{"formula": "Rb2Li14Sn3O14", "sg": "Immm", "xc": "r2SCAN shifted to the HSE06 gap", "direct absorption onset at α = 1 μm⁻¹ [eV]": 5.30, "calculated offset of the absorption onset above the band gap [eV]": 0.16, "direct absorption onset at α = 10 μm⁻¹ [eV]": 5.86, "optical absorption coefficient for vertical transitions at a wavelength of 589 nm [per μm]": 0.00, "ideal solar cell efficiency η (thickness L = 0.5 μm, direct absorption) [%]": 0.0}
{"formula": "ordered La3SnTe1.5Se0.5", "sg": "C2/m", "case": "119Sn nuclear gamma resonance (NGR) spectrum", "xc": "r2SCAN+rVV10", "Sn Mössbauer shift δ (w.r.t. CaSnO3 or SnO2) [mm/s]": 1.98, "Mössbauer quadrupole splitting of tin [mm/s]": -0.10, "principal EFG component V_zz at the Sn site [×10²¹ V/m²]": 1.10, "Sn quadrupolar asymmetry parameter η_Q": 0.83}
{"formula": "Ta2Co3Ga", "sg": "P6_3/mmc", "xc": "r2SCAN", "450 nm reflectance [%]": 55, "550 nm reflectance [%]": 54, "633 nm reflectance [%]": 57, "650 nm reflectance [%]": 58}
{"formula": "ScPd5Se", "sg": "P4/mmm", "xc": "r2SCAN", "volume per atom [Å3/atom]": 16.4}
{"formula": "Ca2La2In2N", "sg": "I4_1/amd", "xc": "r2SCAN", "principal EFG component V_zz at the N site [×10²¹ V/m²]": 2.05, "N quadrupolar asymmetry parameter η_Q": 0.00, "magnitude of e²qQ/h at the N site [MHz]": 1.01, "frequency of the uppermost N NQR line [MHz]": 0.761}
{"formula": "Zr2ZnIn3", "sg": "Cmmm", "xc": "r2SCAN", "400–700 nm absorption cross section per volume of a sphere in water in the small-particle limit [μm²/μm³]": 12, "700–1350 nm absorption cross section per volume of a sphere in water in the small-particle limit [μm²/μm³]": 5.5}
{"formula": "NpRu2RhB2", "sg": "Cmmm", "xc": "r2SCAN", "g(E_F) [per eV per atom]": 0.52}
{"formula": "K2Li2P2O7", "sg": "C2/c", "xc": "r2SCAN", "mean K Bader volume [Å³]": 19.0, "mean Li Bader volume [Å³]": 3.1, "mean P Bader volume [Å³]": 2.9, "mean O Bader volume [Å³]": 17.2}
{"formula": "TiPt8Zn2", "sg": "C2/m", "xc": "r2SCAN", "interband part of Im ε(ω) at a photon energy of 3 eV": 18, "interband part of Im ε(ω) at a photon energy of 5 eV": 6.0}
{"formula": "Pd3Al2", "sg": "I4/mmm", "xc": "r2SCAN", "interband part of Im ε(ω) at a photon energy of 3 eV": 5.9, "interband part of Im ε(ω) at a photon energy of 5 eV": 5.6}
{"formula": "Zr3BP", "sg": "Cmcm", "xc": "r2SCAN", "avg. Bader charge (Zr) [e]": 1.35, "avg. Bader charge (B) [e]": -2.18, "avg. Bader charge (P) [e]": -1.88}
{"formula": "Nb6MnGa", "sg": "Pm-3", "xc": "r2SCAN", "g(E_F) [per eV per atom]": 0.62}